Calculated properties

formula; space group; system; theory; remark; result
Ag1 Ba3 O6 Sb1; R-3c; -; r²SCAN; -; formation energy -2.3 eV/atom
O4 Sr1 Ti2; Cmcm; -; HSE; -; "largest atomic moment 0.64 μB; magnetisation 0.00 T; lead of parallel spins over the best other order -106 meV per magnetic atom"
Hf4 Re1 Zn3; Pmmm; (1 2 1)-oriented surface; GGA-PBEsol; -; work function 4.4 eV
Bi1 Pd2 Rh1 Te2; Pnma; -; GGA-PBEsol; -; net magnetic moment 0.0 μB/atom
ThZnAsN; R-3m; -; r²SCAN; -; bulk modulus 107 GPa
Ga7 Ge3 K3; P4/nmm; -; r2SCAN+rVV10; -; "density 4.75 g/cm³; energy above competing phases 27 meV/atom; cohesive energy 2.99 eV/atom; states at Fermi level 0.25 per eV per atom"
F1 Pb26 Rb1 Se26; R3m; (01-12)-oriented surface; r²SCAN; -; surface energy 0.2 J/m2
GdMg11GaSi11O36; Pm; -; r²SCAN; the magnetic order is undecided; net magnetic moment 0.1 μB/atom
zinc tetracyanonickelate; P4_2/mcm; spin-restricted; r²SCAN; -; formation energy 0.2 eV/atom
Ba1 H1 Lu1 O2; P3_221; -; r²SCAN; -; formation energy -2.7 eV/atom
C2 Cl2 O2 Ru1; C2/c; -; G₀W₀@r2SCAN; -; "least direct gap by G0W0 from r2SCAN 5.04 eV; excess of the least direct gap over the band gap by G0W0 from r2SCAN 0.00 eV"
O7 Sc3 Y2; C2/m; -; r²SCAN; -; "density 4.96 g/cm³; energy above competing phases 15 meV/atom; cohesive energy 7.09 eV/atom; states at Fermi level 0.10 per eV per atom"